Computed values

* tetragonal BSiGeP (P-4, no. 81): DFT (r2SCAN) formation enthalpy -0.11 eV/atom
* monoclinic Ba3Sc2Bi4 intermetallic (C2/m, no. 12): PET-MAD-S 1.6 (machine-learned potential) formation enthalpy -1.02 eV/atom
* MoSSe (Pnnm): r2SCAN+D3(BJ) formation enthalpy -0.91 eV/atom
* CoTi2Se4 (C2/m): hybrid DFT (HSE06) (remark: doubtful: it includes the strain energy of another functional's geometry) formation enthalpy -1.09 eV/atom